DFT-r2SCAN run on Ni7As (Fm-3m) finished: distance between the nearest nickel and arsenic atoms = 2.49 angstrom, Ni–Ni nearest-neighbor distance = 2.49 angstrom
r2SCAN+rVV10 run on C5H11CoNO7S (P21) finished: N 2p orbital occupancy per atom = 3.7, DOS-weighted average of E − E_VBM over occupied N 2p states = -6.37 eV, H 1s orbital occupancy per atom = 0.5, DOS-weighted average of E − E_VBM over occupied H 1s states = -7.91 eV, Co 3d orbital occupancy per atom = 7.2, DOS-weighted average of E − E_VBM over occupied Co 3d states = -1.87 eV
DFT-HSE06 run on Ag2HgSnTe2S2 (Fmm2) finished: theoretical Eg = 0.3 eV
DFT-r2SCAN run on LuAuSi (P-6m2) finished: Fermi-level density of states g(EF) in the presence of SOC = 0.14 per eV per atom
DFT-r2SCAN run on VFe3 (Fm-3m) finished: C11 = 238 GPa, C12 = 112 GPa, C44 = 112 GPa
DFT-r2SCAN run on RhPdPt2 (P4/mmm) finished: plasma energy = 7.40 eV, Fermi velocity vF (rms) = 4.78 ×10⁵ m/s, ρλ = 4.89 ×10⁻¹⁶ Ω m², smallest principal plasma frequency = 7.28 eV, ωp,max = 7.47 eV, ρλ product along the best axis = 4.83 ×10⁻¹⁶ Ω m²
r2SCAN shifted to the HSE06 gap run on LaBS3O12 (C2/c) finished: refractive index nb at 589 nm = 1.57, index of refraction at 6° to the a-axis for a wavelength of 589 nm = 1.58, refractive index at 589 nm nearly normal to the ab plane = 1.59
DFT-r2SCAN run on Na2AgNpSe4 (P2/m) finished: avg. Bader vol. (Na) = 9.6 Å³, avg. Bader vol. (Ag) = 18.9 Å³, avg. Bader vol. (Np) = 20.1 Å³, avg. Bader vol. (Se) = 34.7 Å³
DFT-r2SCAN run on Pd12SnSb3 (P4/mmm) finished: Pd 4d orbital occupancy per atom = 9.4, occupied Pd 4d band center relative to the Fermi level = -3.15 eV, Sn 5s orbital occupancy per atom = 1.4, occupied Sn 5s band center relative to the Fermi level = -8.03 eV, Sn 5p orbital occupancy per atom = 2.4, occupied Sn 5p band center relative to the Fermi level = -4.57 eV
DFT-r2SCAN run on ScHf3C2S2 (P3m1) (remark: metallic, and in good metals electrons carry most of the heat) finished: Wiedemann–Franz estimate of κe at T = 300 K = 21 W/m·K, Pugh ratio (K/G) = 1.33, longitudinal wave velocity = 6.03 km/s, transverse speed of sound = 3.69 km/s, average speed of sound = 4.08 km/s, Debye temperature TD = 493 K, minimum phonon thermal conductivity = 1.2 W/m·K
DFT-r2SCAN run on AgAuSn6 (R-3) finished: real permittivity ε′ at 633 nm = -29, imaginary part of the dielectric function at 633 nm = 23
DFT-r2SCAN run on Sc4BBr5 (C2/m) finished: T_lum (film thickness 10 nm) = 63 %, bandwidth of hyperbolic dispersion = 0.53 eV, interband ε2 averaged over 800–2500 nm = 1.4
DFT-r2SCAN run on Sc2Ni3B6 (Cmmm) finished: B0 = 213 GPa
DFT-r2SCAN run on Bi2Mo3O12 (C2/c) finished: distance between the nearest molybdenum and oxygen atoms = 1.72 angstrom, distance between the nearest bismuth and oxygen atoms = 2.33 angstrom
r2SCAN+rVV10 run on TlSmP2Se6 (P21) (remark: 4f levels left out) finished: E_hull = 0.0 meV/atom, calculated density = 5.64 g cm⁻³, formation energy per atom including spin-orbit coupling = -0.765 eV atom⁻¹
DFT-r2SCAN run on Hf2ZrZn9 (R-3m) finished: magnitude of CQ(Zr) = 11.8 MHz, highest NQR transition frequency for Zr = 3.54 MHz
DFT-r2SCAN run on LaAu3Zn4 (P4/mmm) (remark: elastically unstable) finished: calculated density = 10.4 g cm⁻³
DFT-r2SCAN run on ZnGaON (Pca21) finished: magnitude of CQ(Ga) = 27.5 MHz, highest NQR transition frequency for Ga = 13.8 MHz, principal EFG component Vzz at the O site = 1.71 ×10²¹ V/m², O quadrupolar asymmetry parameter ηQ = 0.20, magnitude of CQ(O) = 1.06 MHz, highest NQR transition frequency for O = 0.315 MHz
r2SCAN+rVV10 run on CsGaI4 (I-4) finished: principal EFG component Vzz at the Cs site = 2.22 ×10²¹ V/m², Cs quadrupolar asymmetry parameter ηQ = 0.00, magnitude of CQ(Cs) = 0.184 MHz, highest NQR transition frequency for Cs = 0.039 MHz, principal EFG component Vzz at the Ga site = 0.39 ×10²¹ V/m², Ga quadrupolar asymmetry parameter ηQ = 0.00
r2SCAN+rVV10 run on C12H4Cl4S4 (P21/c) finished: effective electron mass at 7° to the a* axis = 14 m_0, electron effective mass me* along the b direction = 32 m_0, effective electron mass at 7° to the c direction = 42 m_0
DFT-r2SCAN run on MgNb4Pt5 (P4/mmm) finished: B0 = 217 GPa
DFT-r2SCAN run on Fr2PdF4 (P4/mmm) finished: enthalpy of formation = -2.3 eV atom⁻¹
r2SCAN+U run on Pu4Cl5F4 (I4/m) finished: distance between the nearest plutonium and fluorine atoms = 2.45 angstrom, distance between the nearest plutonium and chlorine atoms = 2.95 angstrom
DFT-HSE06 run on CaCdSbI (R-3m) finished: theoretical Eg^dir = 1.40 eV, theoretical Eg (with SOC) = 1.16 eV, theoretical direct band gap with SOC = 1.18 eV
DFT-r2SCAN run on TmCo4B (P6/mmm) finished: N(EF) = 0.58 per eV per atom
DFT-r2SCAN run on Fe2Pd8Sb (C2/m) finished: theoretical Eg (with SOC) = 0.00 eV
DFT-r2SCAN run on Sc(SO4)Cl (P4/nmm) finished: in-plane (ab) electron effective mass = 5.2 m_0, electron effective mass along c = 0.93 m_0
DFT-r2SCAN run on MgRhIn (P42/mmc) finished: Rh-4d N(EF) per eV per Rh atom = 0.35, In-5s N(EF) per eV per In atom = 0.058, In-5p N(EF) per eV per In atom = 0.41
DFT-r2SCAN run on Fe4CoIr (C2/m) finished: Fe 3d orbital occupancy per atom = 6.7, occupied Fe 3d band center relative to the Fermi level = -3.10 eV, Co 3d orbital occupancy per atom = 7.7, occupied Co 3d band center relative to the Fermi level = -2.82 eV, Ir 5d orbital occupancy per atom = 8.1, occupied Ir 5d band center relative to the Fermi level = -3.52 eV
r2SCAN+U run on BaCo2O4 (Pmmn) finished: bandgap pressure coefficient αP = 6.6 meV/GPa, theoretical dE_g/d ln V = -0.98 eV, theoretical direct band gap deformation potential ∂Eg,dir/∂ln V = -1.27 eV, bulk modulus of elasticity = 149 GPa
DFT-r2SCAN run on LiNpMo2O8 (C2) finished: E_hull = 34 meV/atom, E_coh = 5.86 eV atom⁻¹, calculated density = 5.99 g cm⁻³, formation energy per atom including spin-orbit coupling = -2.514 eV atom⁻¹
DFT-r2SCAN run on Na3As (P63/mmc) finished: Pugh ratio (K/G) = 1.58, longitudinal wave velocity = 4.35 km/s, transverse speed of sound = 2.55 km/s, average speed of sound = 2.83 km/s, Debye temperature TD = 289 K, minimum phonon thermal conductivity = 0.62 W/m·K